Simulation summary

Sr3CaHf4O12 (space group Pm), Hf vacancy, site 2c at 0.49 0.25 0.97, in the growth that favours it most by r2SCAN with HSE06 band edges -> E_form at the VBM (q = +3) 2.81 eV
Co₂MnO₆ (space group C2/m) by r2SCAN+U+rVV10 -> V/N 10.1 A^3/atom
magnesium imide (MgNH) (space group P6/m), substitutional Mn on the Mg site, Wyckoff position 6j (0.07, 0.43, 0) by r2SCAN with HSE06 band edges -> (+1/+2) double donor level above the valence band 0.57 eV
BaIr₂GaGe (space group I4mm) by r2SCAN -> electric field gradient Vzz at Ir 13.1 ×10²¹ V/m², EFG asymmetry parameter η at the Ir site 0.10
Ca₂LaNbO₆ (space group Pc), substitutional F on the O site, site 2a: 0.97 0.47 0.81 by r2SCAN with HSE06 band edges (remark: further charges may be stable) -> (0/+1) donor level below the conduction band 0.74 eV
NaZn₄As₃ (space group R-3m) by HSE06 + SOC -> undoped thermopower at 300 K with ∇T along a -126 uV/K, intrinsic Seebeck coefficient along the c axis at 300 K -941 uV/K
ordered Cs₀.₅Rb₀.₅AuHg (space group P-3m1) by r2SCAN -> electric field gradient Vzz at Au 17.6 ×10²¹ V/m², EFG asymmetry parameter η at the Au site 0.00, Au NQCC (absolute value) 233 MHz, highest Au NQR frequency 116 MHz, electric field gradient Vzz at Hg 32.9 ×10²¹ V/m², EFG asymmetry parameter η at the Hg site 0.00
MnPO4·H2O (space group C2/c) by r2SCAN+U -> rms atomic displacement of manganese per Cartesian direction at 0 K 0.039 Å, rms atomic displacement of hydrogen per Cartesian direction at 0 K 0.134 Å, rms atomic displacement of phosphorus per Cartesian direction at 0 K 0.040 Å, rms atomic displacement of oxygen per Cartesian direction at 0 K 0.059 Å
AgAu4Zn3 (space group P4/mmm) by r2SCAN -> electric field gradient Vzz at Au 5.99 ×10²¹ V/m², EFG asymmetry parameter η at the Au site 0.82, Au NQCC (absolute value) 79.2 MHz, highest Au NQR frequency 43.8 MHz
Ag₂CdSnSeS₃ (space group Cm) by GW (G₀W₀@r2SCAN) -> calculated minimum direct band gap 1.29 eV, calculated Eg (with SOC) 1.29 eV, calculated Eg^dir (with SOC) 1.29 eV
stannite Cu₂CdGeTe₄ (110)/cuprite Cu₂O (110) stack by r2SCAN+rVV10 -> work of separation 0.82 J/m2, dipole potential step across the interface 0.53 eV
EuIr₂Si₂ (space group I4/mmm) by r2SCAN -> electric field gradient Vzz at Ir 0.44 ×10²¹ V/m², EFG asymmetry parameter η at the Ir site 0.42
dolomite-type MgSn(BO₃)₂, neutral Sn monovacancy, at the Sn-rich extreme by r2SCAN -> energy of formation 12.44 eV
TaRuAu (space group I4mm), 197Au Mössbauer spectrum by r2SCAN -> gold quadrupole splitting Δ -2.22 mm/s, electric field gradient Vzz at Au -20.9 ×10²¹ V/m², EFG asymmetry parameter η at the Au site 0.00
Cu₄Au₄Sn (space group I4/m) by r2SCAN -> Au NQCC (absolute value) 77.8 MHz, highest Au NQR frequency 44.4 MHz
BaCaAg (space group I4mm) by r2SCAN -> Ba 5d contribution to N(EF) in states per eV per Ba atom 0.87, Ca 3d contribution to N(EF) in states per eV per Ca atom 0.56, Ag 4d contribution to N(EF) in states per eV per Ag atom 0.028
bilayer with BiBrTe on top of TiNBr by r2SCAN+rVV10 with HSE06 band edges -> conduction band offset ΔEc (positive if lower in TiNBr) 0.729 eV
LaAu₂ZnAl₂ (space group P-3m1), 197Au Mössbauer spectroscopy by r2SCAN -> gold quadrupole splitting Δ 0.87 mm/s, electric field gradient Vzz at Au 8.21 ×10²¹ V/m², EFG asymmetry parameter η at the Au site 0.00
anti-ThCr2Si2-type Ho₂BiO₂ by r2SCAN -> light transmittance τv of a 10 nm layer 82 %
CrIrSe4 (space group P21/c), 193Ir Mössbauer spectrum by r2SCAN -> iridium quadrupole splitting Δ -0.83 mm/s, electric field gradient Vzz at Ir -5.15 ×10²¹ V/m², EFG asymmetry parameter η at the Ir site 0.53
pentlandite-type Co₈RhS₈ by r2SCAN (remark: The state that began with all its spins parallel has lost its moments, and lies 2.2 meV per spin above this order in r2SCAN, which is far less than parallel spins do in the model. So its spins don't follow the model, and none of these values can be relied on) -> average spin moment per Co atom including induced moments 0.37 μ_B
UO3 (space group Pm-3m), W on U's site, in equilibrium with the phases into which the crystal would decompose by r2SCAN with HSE06 band edges (remark: further charges may be stable; The perfect crystal gains by a distortion that a defect or a carrier set off in another calculation, so it is probably unstable at 0 K, and these numbers are for the undistorted form) -> formation energy ΔEf with the Fermi level at the center of the bandgap 0.74 eV
Sc₂Ir₂Zn (space group Immm), 193Ir Mössbauer spectroscopy by r2SCAN -> iridium quadrupole splitting Δ -6.83 mm/s, electric field gradient Vzz at Ir -41.1 ×10²¹ V/m², EFG asymmetry parameter η at the Ir site 0.70
Sr₃BN₃ (space group P4/mmm), B interstitial by DD-RSH-CAM (remark: further charges may be stable) -> (+2/+3) triple donor level above the valence band 1.69 eV, (+2/+3) triple donor level below the conduction band 0.11 eV, (+1/+2) double donor level above the valence band 1.75 eV, (+1/+2) double donor level below the conduction band 0.05 eV, (0/+1) donor level above the valence band 1.78 eV, (0/+1) donor level below the conduction band 0.01 eV